{"formula": "(0001)-oriented wurtzite Ga0.67Sc0.33N between short-circuited tantalum-terminated TaN(111) electrodes", "case": "8 cation planes thick, ordered alloy with zigzag chains of the rarer cation, rock-salt TaN strained to fit the film, single domain, planes counted from the interface that the polarization points away from", "xc": "r2SCAN+rVV10", "remark": "not checked against measurements; the electrode is strained by up to 6.5%; an interface reacted", "out-of-plane polar off-centering of cations relative to anions in cation plane 1 [Å]": 1.50, "out-of-plane polar off-centering of cations relative to anions in cation plane 2 [Å]": 0.53, "out-of-plane polar off-centering of cations relative to anions in cation plane 3 [Å]": 0.56, "out-of-plane polar off-centering of cations relative to anions in cation plane 4 [Å]": 0.58, "out-of-plane polar off-centering of cations relative to anions in cation plane 5 [Å]": 0.58, "out-of-plane polar off-centering of cations relative to anions in cation plane 6 [Å]": 0.56}
{"formula": "α-AlF3(01-12) plus one AlF3 unit", "case": "reaction Al* + PMe3(g) → Al(PMe3)* at the added Al atom (originally bonded to 5 F), 1.92 nm² cell", "xc": "ωB97M-V//r2SCAN+rVV10", "remark": "not checked against measurements; a state may be metastable", "reaction energy of the ligand uptake step [eV]": -0.92}
{"formula": "Ca and Ti co-doped wurtzite AlN (8.33% and 8.33% of cation sites, respectively)", "case": "(0001) film at 0% biaxial strain, one quasi-random Al40Ca4Ti4N48 cell, single domain", "xc": "r2SCAN+rVV10", "remark": "not checked against measurements", "piezoelectric stress constant e33 [C/m²]": 1.67, "piezoelectric stress constant e31 [C/m²]": -0.55, "piezoelectric stress constant e15 [C/m²]": -0.32, "effective thin-film piezoelectric coefficient e31,f [C/m²]": -1.21}
{"formula": "MoSi2", "sg": "I4/mmm", "case": "cleavage on the (103) plane, C11b structure, cut between atomic planes 2.00 Å apart, with Mo and Si outermost on both sides", "xc": "DFT (r2SCAN)", "remark": "r2SCAN probably overstates the clean faces' magnetism", "max. atomic magnetic moment (rigid cleavage, fully separated) [Bohr magnetons]": 0.26}
{"formula": "gallium(III) nitride (GaN)", "case": "Na substitutional on Ga", "xc": "DD-RSH-CAM", "nearest-neighbour Na–N distance, charge state -2 [Å]": 2.16, "magnitude of the Na displacement from its lattice site for defect charge -2 [Å]": 0.01}
{"formula": "amorphous HfO2 with a surface fluorine density of 6.7 nm⁻²", "case": "Si atom (bonded to N and 3 C) of intact adsorbed SiMe3(NMe2), coverage 0.84 per nm²", "xc": "r2SCAN ΔSCF on r2SCAN+rVV10 geometries", "remark": "not checked against measurements; one small patch, and a learned potential made the glass; the surface is metastable, as it has a lower form", "chemical shift of the silicon 2p3/2 binding energy relative to Si with one N and 3 C neighbours in N,N-dimethyltrimethylsilylamine vapour [eV]": 0.71, "initial-state part of the Si 2p3/2 shift (relative to Si bonded to N and 3 C in gaseous SiMe3(NMe2)) [eV]": 1.71, "final-state (screening) part of the Si 2p3/2 shift (relative to Si bonded to N and 3 C in gaseous SiMe3(NMe2)) [eV]": -1.00}
{"formula": "Gd-doped monoclinic ZrO2 (P21/c) with Gd on 18.8% of cation sites and charge-compensating vacancies on 4.69% of O sites", "case": "stress-free, one quasi-random Zr26Gd6O61 cell", "xc": "r2SCAN+rVV10", "remark": "not checked against measurements", "smallest pseudocubic lattice constant [Å]": 5.217, "intermediate pseudocubic lattice parameter [Å]": 5.246, "longest pseudocubic lattice constant [Å]": 5.351}
{"formula": "amorphous indium gallium zinc oxide with an atomic ratio of In:Ga:Zn = 3:1:1", "case": "O atom (bonded to 3 In and 1 Ga; 3.37 Å from the defect) at an O vacancy (charge +2; the missing O was bonded to 2 In and 2 Zn; nearest metals Zn at 2.2 Å, In at 2.4 Å, In at 2.5 Å, Zn at 2.7 Å and Ga at 3.4 Å)", "xc": "HSE06 on r2SCAN geometries", "remark": "such values missed their lab check; a learned potential made the glass", "¹⁷O quadrupolar coupling constant C_Q [MHz]": -3.13}
{"formula": "aluminium nitride (AlN)", "case": "Pd substitutional on Al, in its lowest form at each charge", "xc": "hybrid DFT (HSE06)", "remark": "not checked against measurements", "ΔV_rel (q = -1, E_F = E_V) [Å^3]": 8.4, "V_rel (q = -1, E_F = CBM) [Å^3]": 1.4, "strain derivative of the defect formation energy, dE_f/dε, for biaxial tension in the (001) plane, q = -1, E_F at the VBM [meV/%]": -289, "strain derivative of the defect formation energy for uniaxial stress along [100] (tensile strain positive), charge state -1, E_F at the VBM, minimum over defect orientations [meV/%]": -135, "max. dE_f/dε over orientations (uniaxial stress ∥ [100], tensile ε > 0, q = -1, E_F = E_VBM) [meV/%]": -86}
{"formula": "BF* + H* → HF* + B* on Mo(321)", "xc": "rev-vdW-DF2", "remark": "not checked against measurements", "reaction energy for separately adsorbed reactants and products [eV]": 1.67}
{"formula": "O at the Al/TiN coincidence phase boundary with (111) planes facing each other and Ti-terminated TiN", "case": "most stable site, one solute atom per 0.90 nm², matched at 13:12 surface cells, rotated by 16.1°, TiN strained by -1.7% and -1.7%", "xc": "DFT (r2SCAN)", "remark": "an idealized interface, with no sites tried inside the TiN", "shortest O-Al distance from the solute [Å]": 1.84, "Voronoi volume of the O solute [Å^3]": 10.5}
{"formula": "4H-carborundum", "case": "vacancy–N defect pair (V_C–N_C), 4H polytype, charge +1, on the C site with 4 Si at 1.89 Å and the C site with 4 Si at 1.88 to 1.90 Å, atom: N with 4 Si at 1.88 to 1.90 Å, part of the defect", "xc": "r2SCAN ΔSCF", "remark": "such values missed their lab check", "N 1s core-level shift with respect to N_C in the +1 charge state [eV]": -0.22, "initial-state component of the N 1s XPS chemical shift, referenced to nitrogen substituting for carbon in the +1 charge state [eV]": -0.17, "core-hole screening contribution to the N 1s binding-energy shift with respect to substitutional N_C with charge +1 [eV]": -0.05}
{"formula": "dissociative attachment of a free electron to an isolated NiBr molecule producing Ni and Br⁻", "xc": "ωB97M-V//ωB97X-D3(BJ)", "remark": "not checked against measurements", "0 K thermochemical threshold energy [eV]": 0.22}
{"formula": "CCCC adsorbed on Rh(111)", "xc": "rev-vdW-DF2", "Bader charge on the adsorbate (net) [e]": -0.85, "adsorption-induced work function change at a coverage of one adsorbate per 1.01 nm² [eV]": -0.08, "highest-frequency harmonic mode of the adsorbate [cm-1]": 1619}
{"formula": "amorphous InGaZnO4 of low density (5.24 g/cm³)", "case": "O atom (bonded to 1 In and 2 Zn; 3.30 Å from the defect) at interstitial H (charge +1; as a hydroxyl; nearest metals Zn at 2.4 Å, In at 2.5 Å, In at 2.7 Å, In at 2.7 Å and Zn at 3.6 Å)", "xc": "DFT (r2SCAN)", "remark": "not checked against measurements; a learned potential made the glass; without the cell's charged background, about 0.2 eV higher per unit of positive charge; with the core hole its sign may differ", "initial-state O 1s core-level binding energy shift relative to the O average in the defect-free film [eV]": -0.42, "initial-state O 1s core-level shift (CLS) from the same atom's binding energy in the pristine structure [eV]": 0.18}
{"formula": "amorphous indium gallium zinc oxide with an atomic ratio of In:Ga:Zn = 1:1:4", "case": "O atom (of a hydroxyl; neighbours Zn at 2.07 Å (which has 4 O), In at 2.22 Å (5 O); H at 0.998 Å; 1.0 Å from the defect) at interstitial H (charge +1; as a hydroxyl; nearest metals Zn at 2.5 Å, In at 2.6 Å, Ga at 2.7 Å, In at 2.8 Å and Zn at 2.9 Å), 1 eV broadening, energy scale calibrated to ZnO's measured peak", "xc": "LAK with a full core hole on r2SCAN geometries", "remark": "not checked against measurements; a learned potential made the glass", "peak absorption cross section at the oxygen K edge (1st peak out of 4) [Mb]": 0.70, "O K-edge XAS intensity at the top of peak 2 of 4 (as a cross section) [Mb]": 0.71, "σ_peak (O K-edge XAS, peak 3 of 4) [Mb]": 1.40, "photoabsorption cross-section σ at O K-edge peak 4 of 4 [Mb]": 0.42}
{"formula": "monoclinic (P21/c) HfO2 where Sc occupies 12.5% of the cation sites and F occupies 6.25% of the anion sites", "case": "stress-free, one quasi-random Hf28Sc4O60F4 cell", "xc": "DFT (LDA)", "remark": "not checked against measurements", "ε_∞ (mean)": 4.83}
{"formula": "SiMe3(NMe2) adsorbed on fluorinated monoclinic ZrO2(-111), with 18.0 F per nm²", "case": "coverage 0.75 per nm², intact", "xc": "HSE06-D3//r2SCAN+rVV10", "remark": "not checked against measurements; the surface is metastable, as it has a lower form; a bond of the surface opens", "adsorption energy, negative when adsorption is favourable [eV]": -0.82}
{"formula": "B-doped layered hexagonal Al0.75Sc0.25N (8.33% of cation sites, layers held flat)", "case": "clamped to the wurtzite phase's (0001) plane at -2% biaxial strain, one quasi-random Al32Sc12B4N48 cell", "xc": "DFT (r2SCAN)", "remark": "the same calculation in HSE06 missed its lab check", "theoretical energy gap (counting any defect levels) [eV]": 2.50}
{"formula": "copper interstitial in amorphous CaMgSi2O6", "case": "charge 0, mean over cells", "xc": "r2SCAN+rVV10 on r2SCAN geometries", "remark": "not checked against measurements; a learned potential made the glass", "ΔE‡ for 10 Å migration from the lowest-energy site [eV]": 1.29}
{"formula": "oxygen-deficient ferroelectric o-phase ZrO2 (Pca2_1), uncompensated, O-site vacancy fraction 4.69%", "case": "stress-free, Zr32O61 cell", "xc": "DFT-PBEsol", "remark": "not checked against measurements", "theoretical energy gap (counting any defect levels) [eV]": 1.24}
{"formula": "gas-phase dissociative ionization e⁻ + AlMe(OtBu) → Al(OtBu)⁺ + CH3 + 2 e⁻", "xc": "ωB97M-V//ωB97X-D3(BJ)", "remark": "not checked against measurements", "0 K thermochemical threshold energy [eV]": 9.84}
{"formula": "α-quartz silicon dioxide", "sg": "P3_221", "case": "H–F defect pair (H_i–F_O), charge 0, C1 symmetry", "xc": "HSE06 at r2SCAN's lattice", "hydrogen–silicon bond distance in the defect center [Å]": 1.440, "fluorine–silicon bond distance in the defect center [Å]": 1.578}
{"formula": "D022 Al3Hf", "case": "D022 structure", "xc": "LAK", "remark": "not checked against measurements", "G/A (ballistic) across (001) [×10¹⁵ S/m²]": 0.474, "G/A (ballistic) across (100) [×10¹⁵ S/m²]": 0.521, "G/A (ballistic) across (110) [×10¹⁵ S/m²]": 0.467, "G/A (ballistic) across (101) [×10¹⁵ S/m²]": 0.516, "G/A (ballistic) across (111) [×10¹⁵ S/m²]": 0.476, "⟨G/A⟩ in the ballistic limit, averaged over all plane normals [×10¹⁵ S/m²]": 0.495}
{"formula": "surface reaction PtCl(CO)(a) → PtCl(a) + CO(a) over Si-terminated PtSi(011) (axes b < a < c)", "xc": "optB88-vdW//rev-vdW-DF2", "remark": "the same calculation in rev-vdW-DF2 missed its lab check", "activation energy from the adsorbed reactant [eV]": 1.30}
{"formula": "wurtzite ZnO with Be on 4.17% of the cation sites", "case": "stress-free, one quasi-random Zn46Be2O48 cell", "xc": "r2SCAN+rVV10", "volume/cation [Å^3]": 22.90, "ratio of the c to the a lattice parameter": 1.613, "ū (cell-averaged internal parameter)": 0.3792}
{"formula": "beta-Si3N4", "sg": "P63/m", "case": "Re on Si's site", "xc": "hybrid DFT (HSE06)", "remark": "a further charge may be stable", "max. stable charge state q [e]": 2}
{"formula": "OH-terminated amorphous Al2O3 (7.2 OH nm⁻²)", "case": "surface Al atom (bonded to 4 O, and to N of the adsorbate; 1.7 Å below the adsorbate-free surface's top heavy atom) beside intact adsorbed trimethyl(pyrrolidino)silane, coverage 0.90 per nm²", "xc": "r2SCAN+rVV10", "remark": "one small patch, and a learned potential made the glass; the surface is metastable, as it has a lower form; a bond of the surface opens", "d_min(Al–O) [Å]": 1.84, "longest Al–O bond length [Å]": 1.97, "Al–N bond length to the adsorbate [Å]": 2.11}
{"formula": "gaseous ScOBr⁻", "case": "doublet, anion of: bromooxoscandium", "xc": "ωB97X-D3(BJ)", "zero-point energy correction [eV]": 0.083}
{"formula": "Si-Ge bond-breaking step in wet etching of SiGe (modeled by the SiH(GeH3)(OH)-GeH3 cluster) by liquid water", "case": "3 further explicit waters, in pure water, direct path with no adduct", "xc": "PBE0-D3(BJ)/SMD//B3LYP-D4", "remark": "this method missed its lab check", "Gibbs free energy of association of the separated reactants into the reactant complex at 25 °C [kJ mol⁻¹]": 7.3, "first-step Gibbs energy barrier relative to the infinitely separated reactants (Si–O bond making, Si–Ge bond breaking and H transfer, 25 °C) [kJ mol⁻¹]": 81.9, "ΔG(separated reactants → intermediate) at 25 °C, with the bond cleaved and a new substituent on the central atom [kJ mol⁻¹]": 64.6, "Gibbs free energy of the product complex relative to the separated reactants at 25 °C [kJ mol⁻¹]": -55.1}
{"formula": "gaseous pentaethoxotantalum (Ta(OEt)5)", "case": "Ta atom (bonded to 5 O), isolated molecule", "xc": "HSE06 ΔSCF on r2SCAN+rVV10 geometries", "remark": "its lab check passed, but lacked some of these elements; less sure for a transition metal in a compound", "ΔE_B(Ta 4f7/2) relative to Ta bound to 5 Cl in TaCl5(g) [eV]": -2.61}
{"formula": "amorphous MoO3 with 4.1 OH/nm² (model of the native oxide on Mo)", "case": "reaction C3H9Si* + H2O → C3H10OSi + H* at a full inhibitor layer of (dimethylamino)trimethylsilane (bound by SiMe3(NMe2) + H* → SiC3H9* + C2H7N; 2.7 per nm²), 1.46 nm² cell", "xc": "r2SCAN+rVV10", "remark": "this method missed its lab check on layers' densities and losses; one patch of a glass that a learned potential made", "ΔE, separated reactants → adsorbed products [eV]": -0.35, "overall reaction energy, separated reactants to separated products [eV]": 0.40, "E_des of the gaseous product [eV]": 0.75}